DFT results

According to r²SCAN ΔSCF, a nearest-neighbor Cl_{C}–H_{i} pair in 4H-SiC (P63mc) (4H polytype, charge 0, on the C site with 4 Si at 1.88 to 1.90 Å, atom: Cl with 4 Si at 2.21 to 2.61 Å, part of the defect) (remark: such values missed their lab check, which had only other elements) has a Cl 2p XPS chemical shift vs. Cl on the C site (q = +3) of -1.89 eV, an initial-state term of ΔEB(Cl 2p) (reference: Cl on the C site, defect charge +3) of -1.95 eV and a final-state component of the Cl 2p CLS (vs. Cl_C with q = +3) of 0.06 eV.

At the r²SCAN ΔSCF level, a nearest-neighbor Sb_{Si}–Cl_{i} pair in diamond cubic Si (charge 0, atom: Cl with 1 Si at 2.08 Å and 1 Sb at 2.69 Å, part of the defect) (remark: such values missed their lab check, which had only other elements; one k-point can split like atoms by about 0.3 eV) shows a Cl 2p XPS chemical shift vs. interstitial Cl (q = +1) of -1.47 eV, an initial-state term of ΔEB(Cl 2p) (reference: interstitial Cl, defect charge +1) of -1.51 eV and a final-state screening term in ΔEB(Cl 2p) relative to Cl_i(q = +1) of 0.04 eV.

According to PBEsol ΔSCF on r²SCAN geometries, Cl on O's site next to interstitial O in α-Al2O3 (R-3c) (charge -1, atom: Cl with 4 Al at 2.12 to 2.44 Å and 6 O at 2.56 to 2.72 Å, part of the defect) (remark: such values missed their lab check, which had only other elements) has a Cl 2p XPS chemical shift vs. Cl on the O site (q = +1) of -1.01 eV.